Computed values

Ta on Mo's site next to a vacancy of S in 2H-MoS2 (space group P63/mmc) (2H polytype, at the measured lattice, charge -1) was studied in DFT (r2SCAN) (remark: such values missed their lab check, which had only other elements), where its average change in sulfur 2p binding energy from its perfect-crystal value for 2 atoms 4.0 Å from the defect center (initial-state approximation) equals -0.38 eV and its average change in molybdenum 3d binding energy from its perfect-crystal value for 2 atoms 4.1 Å from the defect center (initial-state approximation) equals -0.47 eV.
the reaction Ta(HN(CH3)2)(N(CH3)2)4(NH)* → Ta(N(CH3)2)4(NH)* + HN(CH3)2* on N-terminated ε-TaN(10-11) was studied in RPBE//rev-vdW-DF2 (remark: the top lies below the separated reactants or products), where its activation energy from the adsorbed reactant equals -0.08 eV.
Within PBE0-D3(BJ)//ωB97X-D3(BJ), the gas-phase dissociative ionization e⁻ + W(CO)5(py) → W(CO)5⁺ + pyridine + 2 e⁻ (py: pyridine) (remark: not checked against measurements) is found to have a minimum energy thermochemically required for the reaction at 0 K of 10.01 eV.
Within DFT (r2SCAN), a tellurium atom occupying an oxygen lattice site in bixbyite In2O3 (space group Ia-3) (spin-polarized, total moment 0 μB at charge state +2 and 1 μB at charge state +1) (remark: one charge is never the lowest (negative U); such energies were too low in their lab check) is found to have a vertical photoionisation energy for electron release from charge state +1 of 1.21 eV.
the step 1,3-cyclohexadiene* → cyclo[CH2CHCHCHCHCH]* + H* on Mo(110) bearing a precoverage of 1.7 C6H6 per nm² (1.75 nm² cell, chd: 1,3-cyclohexadiene) was studied in rev-vdW-DF2 (remark: this method missed its lab check on clean surfaces' barriers), where its activation energy from the adsorbed reactant equals 0.23 eV.
an O vacancy holding one H in amorphous In-Hf oxide (In:Hf = 5:1) (charge +1, with H bonded to In at 1.92 Å, In at 1.93 Å, and 2.62 Å from the nearest O) was studied in DFT (r2SCAN) (remark: a learned potential made the glass; this method's wavenumbers just missed their lab check), where its ω_max of H (harmonic) equals 1258 cm⁻¹ and its Bader net charge on hydrogen equals -0.44 e.
the Co impurity in a Σ3 [1-10](112) symmetric tilt boundary of FCC Ir (solute in place of Ir, solute density per area 1.38 nm⁻²) was studied in DFT (PBEsol), where its magnetic moment of the Co solute equals 1.28 μ_B.
Within DFT (r2SCAN), the 13 O atoms (those within 4 Å of the defect) at an O vacancy (charge 0; the missing O was bonded to 1 In, 1 Ga and 1 Zn; nearest metals Ga at 1.7 Å, Zn at 1.7 Å, In at 2.9 Å, Ga at 3.1 Å and Ga at 3.2 Å) in amorphous oxide with a metal composition of In:Ga:Zn = 1:2:1 (remark: not checked against measurements; a learned potential made the glass; includes a lasting rearrangement of the glass) is found to have a mean initial-state chemical shift in O 1s binding energy with respect to the same sites in the defect-free host of 0.04 eV.
The band of the Hf-O stretch of O bonded to Hf and Zr (mixed with the Zr-O stretch of O bonded to Hf and Zr; one mode per cell) at the reacting site after the step Zr-O-H* + HfCl4 → Zr-O-HfCl3* + HCl (earlier: ZrCl4 binds at O-H and loses Cl as HCl, then H2O replaces the grafted group's Cl with OH, releasing HCl (three times)) on Q³ α-cristobalite SiO2(101) surface (4.9 SiOH nm⁻²) (simulation cell of 1.6 nm²) was studied in rev-vdW-DF2 (remark: the product may have lower forms), where its mean bond length ⟨r⟩ of the stretching bonds equals 1.965 angstrom.
Within harmonic transition-state theory on r²SCAN+rVV10//rev-vdW-DF2, the loss of one F atom from adsorbed CH3F to the Pt(111) surface, leaving CH3* and F* (remark: the same calculation in rev-vdW-DF2 missed its lab check on barriers) is found to have a log10(k_1/s⁻¹), forward step, T = 200 °C of -6.0, a log10(k_1/s⁻¹), forward step, T = 300 °C of -2.9, a log10(k_1/s⁻¹), forward step, T = 400 °C of -0.6, a common logarithm of the rate constant of the back reaction in s⁻¹ per site, at 300 °C and unit coverages of -3.5 and a log₁₀ of the surface reaction probability per collision from the gas phase at 300 °C of -14.4.
Within ωB97M-V//ωB97X-D3(BJ), the homogeneous gas-phase protolytic reaction between RuCl2(CO)3 and HI producing RuClI(CO)3 and HCl is found to have an Eckart tunneling coefficient of the highest-lying transition state at 100 °C of 1, an Eckart tunneling coefficient of the highest-lying transition state at 200 °C of 1, an Eckart tunneling coefficient of the highest-lying transition state at 300 °C of 1 and an Eckart tunneling coefficient of the highest-lying transition state at 400 °C of 1.
A Ga atom (bonded to 5 O at 1.87 to 2.23 Å) in amorphous GaZnO_x (Ga/Zn = 5/1) (no defects, quench #8) was studied in LAK on r²SCAN geometries (remark: such values missed their lab check; a learned potential made the glass), where its ⁷¹Ga NMR quadrupolar coupling parameter C_Q equals -14.3 MHz.
Within r²SCAN on r²SCAN+rVV10 geometries, a free-standing (011) film of 8 cation layers cut from polar orthorhombic (Pca21) HfO2 (polar axis c, with 1 × (OH⁻ added on the positive face and H⁺ added on the negative face) per 37 Å² cell) (remark: not checked against measurements; the bare film is only metastable) is found to have a H2O adsorption energy per pair of charges placed on the faces, relative to the clean slab (negative if exothermic) of -2.995 eV.
A surface Zn atom (bonded to 3 O, and to Cl of the adsorbate; 1.3 Å below the adsorbate-free surface's top heavy atom) beside intact adsorbed AlCl3 on hydroxylated wz-ZnO(0001) (5.6 μ-OH nm⁻²) (adsorption density 0.92 nm⁻²) was studied in HSE06 ΔSCF on r²SCAN+rVV10 geometries (remark: its lab check passed, but had no case like this; the slab has an unscreened polarization field; partly dissociated, with a bond stretched by over 18%; the slab's own field lowers the top's lines by roughly 0.2 eV against the substrate's; at best metastable, as a reacted form is lower; a bond of the surface opens), where its Zn 2p3/2 chemical shift referenced to the substrate's own Zn 2p3/2 line equals 0.60 eV.
An H atom (of a hydroxyl; nearest O at 0.992 and 1.67 Å; its O has Ga at 1.88 Å (which has 4 O), In at 2.23 Å (6 O)) at interstitial H (charge +1; as a hydroxyl; nearest metals Ga at 2.5 Å, Ga at 2.5 Å, In at 2.8 Å, In at 2.8 Å and Ga at 3.2 Å) in non-crystalline InGaZnO4 was studied in LAK on r²SCAN geometries (remark: such values missed their lab check, which had only other elements; a learned potential made the glass; includes a lasting rearrangement of the glass), where its quadrupolar coupling C_Q(²H) equals 0.206 MHz and its electric field gradient asymmetry parameter equals 0.09.
Within DFT (r2SCAN), Al3Sc (space group Pm-3m) (Cu₃Au-type, simple shear on the (110) plane in the [1-10] direction, other stress components relaxed) is found to have an initial shear modulus of 83 GPa.
Germanium diffusing by the vacancy mechanism in NbAl3 (space group I4/mmm) (replacing aluminum, with an aluminum-site vacancy as its partner) was studied in optB86b-vdW on r²SCAN geometries (remark: the same calculation in r2SCAN missed its lab check), where its Q at fixed vacancy concentration equals 0.65 eV.
Within ωB97M-V/SMD//B3LYP-D4, the first transition state in the aqueous cleavage of the In-O bond of In(OH)2(H2O)-OZn(OH)(H2O)2 (a cluster model of an oxide of In, Ga, Zn or Sn, such as IGZO or ITO) by HCl (3 further explicit waters, etchant at 1 mol/L, its parts already together, a path on which the metal first binds the new group; at this point: In-Cl forms) is found to have an In-O WBO (bond to leaving group) of 0.39 and a Wiberg index of the developing In···Cl bond of 0.28.
Within transition-state theory on r²SCAN+rVV10, the reaction Ga-N-H* + SiH2Cl2 → Ga-N-SiH2Cl* + HCl (next cycle's ligand exchange; following N-H* + GaMe3 → N-GaMe2* + CH4 and then N-GaMe2* + NH3 → N-GaMe(NH2)* + CH4 and then N-GaMe(NH2)* + NH3 → N-Ga(NH2)2* + CH4; the grafted Ga is bonded to one N and one NH2 of the surface) on β-Si3N4(0001) with 6.0 NH2 and 6.0 NH per nm² (1.50 nm² cell) (remark: this method missed its lab check on barriers; a higher saddle may lie on the way; the products lie above the transition state) is found to have a decadic logarithm of the rate of passage over the barrier (s⁻¹ per empty site) starting from gas at 1 Torr and 300 °C of 3.4, a decadic logarithm of the rate of passage over the barrier (s⁻¹ per empty site) starting from gas at 1 Torr and 400 °C of 3.1, a lg(k/s⁻¹) for passage over the barrier from the adsorbed state at 100 °C of -1.2, a lg(k/s⁻¹) for passage over the barrier from the adsorbed state at 200 °C of 1.9, a lg(k/s⁻¹) for passage over the barrier from the adsorbed state at 300 °C of 3.9 and a lg(k/s⁻¹) for passage over the barrier from the adsorbed state at 400 °C of 5.3.
A C atom (bonded to 2 H, C and S) of intact adsorbed BuSH on bare Ge(100), with buckled dimers (p(2×2)) (coverage 0.78 per nm²) was studied in r²SCAN+rVV10, where its bond distance R(C–H) equals 1.09 angstrom, its bonded C–C distance equals 1.52 angstrom, its bond distance R(C–S) equals 1.82 angstrom and its height above the topmost non-hydrogen atom of the adsorbate-free surface equals 1.6 angstrom.
Within r²SCAN+rVV10, rutile TiO2 with 1 B for Ti and 1 Ta for Ti in 16 formula units (lowest arrangement found, stress-free, space group P1) (remark: not checked against measurements; the rutile cell can't hold a distortion that may lower it) is found to have an effective number of neighbours coordinating tantalum of 5.7, a largest Ta displacement magnitude u_max from ideal positions of 0.14 angstrom, an avg. bond distance for B of 1.387 angstrom, a shortest bond distance involving boron of 1.377 angstrom, an effective number of neighbours coordinating boron of 3 and a largest B displacement magnitude u_max from ideal positions of 1.15 angstrom.
Within PBEsol on r²SCAN geometries, a calcium atom occupying a nickel lattice site in NiSi (space group Pnma) (chemical-potential range limited by precipitation of the pure elements or by vacancies forming spontaneously, without other compounds as competing phases) (remark: not checked against measurements) is found to have a Ca impurity formation energy in the Ni-rich limit, referenced to bulk Ca of 4.37 eV and a Ca impurity formation energy in the Si-rich limit, referenced to bulk Ca of 3.19 eV.
Within hybrid DFT (HSE06), a Ga dangling bond (backed by two As and one O) with added S near the interface of Al2O3 on cation-terminated In0.5Ga0.5As(001) (0.4 Å into the In0.5Ga0.5As from interface 1, the upper cation-terminated (001) face of In0.5Ga0.5As against Al2O3) (remark: one site in one model; the site was built around H, so may be tight; a lower structure may be missing; the passivant also bonds to other atoms; not checked against measurements) is found to have a passivation reaction energy (negative if exothermic) exchanging atoms with orthorhombic S8 (Fermi level at mid-gap of In0.5Ga0.5As) of -0.55 eV and a passivation reaction energy (negative if exothermic) from H2S, releasing H2 (Fermi level at mid-gap of In0.5Ga0.5As) of -0.12 eV.
Rhodium diffusing by the vacancy mechanism in Re (space group P6_3/mmc) (replacing rhenium, with a rhenium-site vacancy as its partner) was studied in optB86b-vdW on r²SCAN geometries (remark: not checked against measurements), where its 3D migration barrier equals 2.04 eV, its maximum saddle-point energy of the dopant-moving jumps, with the lowest dopant–vacancy pair as zero equals 2.04 eV and its binding energy of the solute–vacancy pair (positive values mean binding) equals 0.05 eV.